First-principles data

| crystal | functional | remark | result |
|---|---|---|---|
| amorphous C36Si29H26N9 at 1.934 g/cm³ | r2SCAN+rVV10 | a learned potential made the glass | tensile modulus 104.365 GPa; mean nearest-neighbour bond distance 1.840 Å; ΔEf 0.017 eV atom⁻¹; P -3.143 GPa |
| non-crystalline hafnium aluminum lanthanum oxide (Al/(Hf+Al+La) = 0.33, La/(Hf+Al+La) = 0.3) | r2SCAN+rVV10 | a learned potential made the glass | ε∞ 3.80; static relative permittivity 18.3 |